Calculated properties

| crystal | case | functional | remark | result |
|---|---|---|---|---|
| a-InGaZnO4 at a low density of 5.24 g/cm³ | O atom (bonded to 2 In and 1 Zn; 3.00 Å from the defect) at interstitial H (charge -1; as H on metal; nearest metals Ga at 1.6 Å, Zn at 1.8 Å, Ga at 3.0 Å, Zn at 3.2 Å and Ga at 3.3 Å) | r2SCAN meta-GGA | such values missed their lab check; a learned potential made the glass; usually not the lowest form at this charge | electric quadrupole coupling constant C_Q of the O-17 nucleus 5.75 MHz; electric field gradient asymmetry parameter 0.15 |
| amorphous In-Ga-Zn-O (In:Ga:Zn = 2:3:1) | O atom (bonded to 4 In; 2.33 Å from the defect) at an O vacancy holding two H (charge 0; as two H on metals; the missing O was bonded to 2 In, 1 Ga and 1 Zn; nearest metals In at 1.8 Å, Ga at 2.1 Å, Zn at 2.4 Å, In at 2.4 Å and In at 3.4 Å) | LAK on r2SCAN geometries | such values missed their lab check; a learned potential made the glass | electric quadrupole coupling constant C_Q of the O-17 nucleus 3.69 MHz |
| amorphous In-Ga oxide (In:Ga = 1:1) | O atom (bonded to 2 In and 2 Ga; 3.34 Å from the defect) at an O vacancy (charge +2; the missing O was bonded to 1 In and 2 Ga; nearest metals Ga at 2.3 Å, Ga at 2.3 Å, Ga at 2.6 Å, Ga at 2.8 Å and In at 3.1 Å) | LAK on r2SCAN geometries | such values missed their lab check; a learned potential made the glass | electric quadrupole coupling constant C_Q of the O-17 nucleus -2.84 MHz |
| gallium zinc oxide (amorphous, 5 Ga per 1 Zn) | O atom (bonded to 2 Ga and 1 Zn at 1.85 to 2.04 Å), defect-free, quenched sample 1 | HSE06 on r2SCAN geometries | such values missed their lab check; a learned potential made the glass | electric quadrupole coupling constant C_Q of the O-17 nucleus 5.27 MHz |
| amorphous In-Ga-Zn oxide (In:Ga:Zn = 2:1:1) | O atom (bonded to 1 In, 1 Ga and 2 Zn at 1.88 to 2.25 Å), defect-free, quenched sample 3 | HSE06 on r2SCAN geometries | such values missed their lab check; a learned potential made the glass; the sign means little, as η is near 1 | electric quadrupole coupling constant C_Q of the O-17 nucleus -2.61 MHz |
| amorphous In-Ga-Zn-O (In:Ga:Zn = 1:2:1) | O atom (bonded to 1 In and 2 Ga; 3.08 Å from the defect) at an O vacancy holding one H (charge +1; as H on metal; the missing O was bonded to 1 In, 2 Ga and 1 Zn; nearest metals Zn at 1.9 Å, In at 2.0 Å, Ga at 2.4 Å, Ga at 2.9 Å and Ga at 3.2 Å) | r2SCAN meta-GGA | such values missed their lab check; a learned potential made the glass; includes a lasting rearrangement of the glass | electric quadrupole coupling constant C_Q of the O-17 nucleus 5.65 MHz; electric field gradient asymmetry parameter 0.19 |
| amorphous In-Ga-Zn-O (In:Ga:Zn = 4:1:1) | O atom (bonded to 3 In and 1 Ga; 3.08 Å from the defect) at an O vacancy holding one H (charge +1; as H on metal; the missing O was bonded to 2 In, 1 Ga and 1 Zn; nearest metals Ga at 2.0 Å, Zn at 2.2 Å, In at 2.4 Å, In at 2.6 Å and In at 2.8 Å) | LAK on r2SCAN geometries | such values missed their lab check; a learned potential made the glass | electric quadrupole coupling constant C_Q of the O-17 nucleus 3.62 MHz |
| amorphous In-Ga-Zn-O (In:Ga:Zn = 4:2:3) | O atom (bonded to 3 In and 1 Ga; 3.47 Å from the defect) at an O vacancy (charge +2; the missing O was bonded to 2 In and 2 Zn; nearest metals Zn at 2.3 Å, In at 2.5 Å, Zn at 2.6 Å, In at 3.1 Å and In at 3.3 Å) | LAK on r2SCAN geometries | such values missed their lab check; a learned potential made the glass | electric quadrupole coupling constant C_Q of the O-17 nucleus -2.94 MHz |
| amorphous Ga2O3 | O atom (bonded to 3 Ga; 3.39 Å from the defect) at interstitial H (charge -1; as a hydroxyl; nearest metals Ga at 2.4 Å, Ga at 2.5 Å, Ga at 2.5 Å, Ga at 2.6 Å and Ga at 2.7 Å) | HSE06 on r2SCAN geometries | such values missed their lab check; a learned potential made the glass; metals trap two of the electrons, and in HSE06 such forms are almost never as stable as charge +1; includes a lasting rearrangement of the glass | electric quadrupole coupling constant C_Q of the O-17 nucleus 4.92 MHz |
| indium zinc oxide (amorphous, 5 In per 1 Zn) | O atom (bonded to 3 In and 1 Zn at 2.02 to 2.23 Å), defect-free, quenched sample 1 | r2SCAN with semicore states | such values missed their lab check; a learned potential made the glass | electric quadrupole coupling constant C_Q of the O-17 nucleus -1.42 MHz |
| amorphous In-Ga oxide (In:Ga = 1:2) | O atom (bonded to 1 In and 2 Ga; 2.85 Å from the defect) at interstitial H (charge -1; as H on metal; nearest metals In at 1.8 Å, Ga at 2.1 Å, Ga at 3.1 Å, Ga at 3.4 Å and Ga at 3.7 Å) | LAK on r2SCAN geometries | such values missed their lab check; a learned potential made the glass; usually not the lowest form at this charge | electric quadrupole coupling constant C_Q of the O-17 nucleus 5.91 MHz |
| amorphous In-Ga-Zn oxide (In:Ga:Zn = 1:3:2) | O atom (bonded to 1 In, 2 Ga and 1 Zn; 2.87 Å from the defect) at an O vacancy holding one H (charge -1; as H on metal; the missing O was bonded to 3 Ga and 1 Zn; nearest metals Ga at 2.0 Å, Ga at 2.2 Å, Ga at 2.4 Å, Zn at 2.4 Å and Ga at 3.0 Å) | HSE06 on r2SCAN geometries | such values missed their lab check; a learned potential made the glass; it may ionize in a larger cell; metals trap two of the electrons, and in HSE06 such forms are almost never as stable as charge +1; includes a lasting rearrangement of the glass | electric quadrupole coupling constant C_Q of the O-17 nucleus 3.36 MHz |
| gallium zinc oxide (amorphous, 2 Ga per 1 Zn) | O atom (bonded to 3 Ga and 1 Zn; to 2 Ga and 1 Zn without the defect; 2.65 Å from the defect) at an O vacancy holding one H (charge +1; as H on metal; the missing O was bonded to 2 Ga and 1 Zn; nearest metals Ga at 1.8 Å, Zn at 2.0 Å, Ga at 2.5 Å, Zn at 3.1 Å and Ga at 3.3 Å) | r2SCAN meta-GGA | such values missed their lab check; a learned potential made the glass | electric quadrupole coupling constant C_Q of the O-17 nucleus 3.04 MHz; electric field gradient asymmetry parameter 0.66 |
| amorphous In-Ga-Zn-O (In:Ga:Zn = 10:1:1) | O atom (neighbours Ga at 1.88 Å (which has 4 O), In at 2.14 Å (5 O), In at 2.19 Å (6 O), In at 2.28 Å (5 O); 2.76 Å from the defect) at interstitial H (charge -1; as H on metal; nearest metals In at 1.8 Å, In at 2.1 Å, In at 2.9 Å, In at 2.9 Å and In at 3.2 Å) | LAK on r2SCAN geometries | such values missed their lab check; a learned potential made the glass; usually not the lowest form at this charge | electric quadrupole coupling constant C_Q of the O-17 nucleus 2.53 MHz; electric field gradient asymmetry parameter 0.84 |
| amorphous In2O3 | O atom (bonded to 3 In at 2.05 to 2.09 Å) (the higher in coupling of 2 such), defect-free, quenched sample 2 | r2SCAN meta-GGA | such values missed their lab check; a learned potential made the glass | electric quadrupole coupling constant C_Q of the O-17 nucleus 5.90 MHz; electric field gradient asymmetry parameter 0.56 |
| amorphous In-Ga-Zn-O (In:Ga:Zn = 1:3:6) | O atom (bonded to 1 Ga and 3 Zn; 3.74 Å from the defect) at interstitial H (charge -1; as a hydroxyl; nearest metals Zn at 2.4 Å, Zn at 2.5 Å, Zn at 2.6 Å, Ga at 2.6 Å and Zn at 3.0 Å) | LAK on r2SCAN geometries | such values missed their lab check; a learned potential made the glass; metals trap two of the electrons, and in HSE06 such forms are almost never as stable as charge +1; includes a lasting rearrangement of the glass | electric quadrupole coupling constant C_Q of the O-17 nucleus 3.60 MHz |